DFT results

At the r²SCAN level, TmCoAl (Cmcm) shows a cell volume per atom of 17.0 Å³ per atom.